Simulation summary

At the SCAN level, LaZrAs (P4/nmm) shows a density of states within about 0.2 eV of the Fermi level of 0.799 states/eV per atom. At the r²SCAN level, La4AsTe3 (Cmmm) shows a formation energy of -1.9 eV/atom. According to PBEsol, PtPd3 (P-6m2) (in the PtAu3 lattice) has a resistivity from phonons at 300 K (in the basal plane) of 28.18 μΩ cm, a resistivity from phonons at 300 K (along c) of 48.70 μΩ cm, an electron-phonon coupling constant λ of 0.887 and an electrons' mean free path at 300 K of 2.287 nm. At the r²SCAN level, orthorhombic tridymite (SiO2) (C2221) (-3% uniaxial strain along [001]) shows a lowest optical phonon at the zone centre (negative if imaginary) of 52.07 cm⁻¹. According to PET-OMat-S (machine-learned potential), BaLaGa2Ge2 (P-3m1) has a volume of 26 Å³/atom. At the HSEsol+SOC level, BaCaMg (P4/nmm) shows a volume of 41 Å³/atom. At the r2SCAN-L level, HfRu2B2 (I4/mmm) (at 4 GPa) shows a volume of 12 Å³/atom. According to HSE06, AgF (P63/mmc) (remark: doubtful: it relaxed to a cell whose proportions differ from the given one's by over 8%; without LO-TO splitting) has a highest zone-center phonon of 321 cm-1. According to vdW-DF-cx, ZrAgPdAu (Pmmm) has a volume of 18 Å³/atom. At the PBEsol level, WTi5C3N3 (P4mm) shows a formation energy of -1.3 eV/atom. According to PBEsol, Sc4Se3STe2 (C2) (-2% biaxial strain parallel to (010)) (remark: doubtful) has a mean electronic relative permittivity of 12.65 and a long-wavelength refractive index (mean over directions) of 3.557. According to evGW0@r2SCAN, Zn3SSe2 (Cc) has a computed band gap of 3.1 eV. At the PBEsol level, YRu2Ge2 (I4/mmm) (in the CaRu2Ge2 lattice) shows a density of states within about 0.2 eV of the Fermi level of 0.575 states/eV per atom, a Drude plasma energy (mean over directions) of 4.320 eV, a Drude plasma energy (in the basal plane) of 3.720 eV, a Drude plasma energy (along c) of 5.319 eV, a resistivity times mean free path, ρλ (mean over directions) of 13.33 10⁻¹⁶ Ω m² and a resistivity times mean free path, ρλ (in the basal plane) of 16.42 10⁻¹⁶ Ω m². At the HSE06 level, SrCa3Ag8 (Cm) shows a computed band gap of 0.0 eV. At the HSE06 level, MgZn4SSe4 (R3m) shows a formation energy of -1.0 eV/atom. At the HSE06 level, NbMoSi4 (C2/m) (at 1.5 GPa) (remark: without LO-TO splitting) shows a highest zone-center phonon of 414 cm-1.